Q: What does r2SCAN meta-GGA give for PrGdAg2O4 (praseodymium gadolinium silver oxide) (P-3m1, #164)?
A: The mean electron mass is 0.64 m_e.

Task: estimate the r2SCAN meta-GGA result for hollandite TiO2 (I4/m).
Answer: mean electron mass 1.90 m_e
In experiments on TiO2 (anatase, I41/amd), the electron mass is 1 m_e (smallest effective mass, slightly oxygen-deficient).

Q: What does r2SCAN meta-GGA give for AcFeN2 (actinium iron nitride) (P3121, #152)?
A: The mean electron mass is 2.50 m_e.

Task: estimate the r²SCAN+rVV10 result for Rb3OBr (Pnma).
Answer: mean electron mass 0.38 m_e